Calculated properties

4H-SiC (P6₃mc), C–B defect pair (Cᵢ–B_Si), 4H, charge state 0, S = 1/2, hexagonal Si site, approximately Cs symmetry / r²SCAN on HSE06 geometries / total spin population on the B atoms -0.01 electrons / total spin population on the C atoms 0.79 electrons / total spin population on the Si atoms 0.22 electrons